First-principles data

polar orthorhombic (Pca21) ZrO$_{2}$ with La on 12.5% of the cation sites and Mo on 6.25% of the cation sites, fully relaxed, one Zr$_{26}$La$_{4}$Mo$_{2}$O$_{64}$ SQS, uniform switching through the tetragonal P4_2/nmc structure
functional: r²SCAN+rVV10
remark: not checked against measurements; the tetragonal structure is distorted
ΔE between final and initial polarization states, E$_{final}$ − E$_{initial}$, with dopants kept on their original sites: -9.3 meV per formula unit
½ΔP on switching, c-axis component: 39.1 μC/cm2

fluorinated m-HfO$_{2}$(001) with 7.6 bridging F nm⁻², plus 0.9 nm⁻² O → 2 F replacements, recoil ejection of HfF from the surface, 27.05 eV recoil along the outward surface normal applied to HfF as a unit, bridging ligands included, 5 Hf-O, 1 Hf-F and 1 F-Hf surface bonds, Hf 2.23 Å beneath the topmost atom, 1.06 nm² supercell, T = 0 K, single MD trajectory
functional: r²SCAN molecular dynamics
PE gain (t = 87.99 fs): 10.95 eV
PE gain (t = 104.06 fs): 12.16 eV
PE gain (t = 124.35 fs): 13.69 eV
PE gain (t = 146.35 fs): 14.90 eV
PE gain (t = 167.07 fs): 14.73 eV
PE gain (t = 191.78 fs): 14.18 eV